First-principles data

amorphous SiO2 with 2.1 OSiMe3 and 2.1 OH per nm², surface O atom (bonded to 2 Si; 4.9 Å below the surface's top heavy atom; one of 17 alike) | r2SCAN+rVV10 (remark: one small patch, and a learned potential made the glass; the surface is metastable, as it has a lower form) | O-Si bond distance 1.64 Å